Calculated properties

At the r2SCAN+rVV10 level, an unsupported 8-cation-layer (101) slab cleaved from ferroelectric o-Hf0.5Zr0.5O2 (Pca21) (both faces modified, each with 2 × (2 F replacing one O) per 37 Å² cell, Hf and Zr occupying alternate planes, polar along c) (remark: not checked against measurements; it may have no barrier to the lower form; only metastable) shows a change from the bulk in the spacing between cation layers 1 and 2 (counted from the polarization's positive face) of 2.9 %, a change from the bulk in the spacing between cation layers 2 and 3 (counted from the polarization's positive face) of -3.7 %, a change from the bulk in the spacing between cation layers 3 and 4 (counted from the polarization's positive face) of -0.2 % and a change from the bulk in the spacing between cation layers 5 and 6 (counted from the polarization's positive face) of -1.1 %.